Nd3CuGeS7 (P63): theory against experiment

Density: calculated: DFT (r2SCAN) 5 g/cm³ | expt.: 5.123 g/cm³ (hexagonal, calculated from X-ray cell)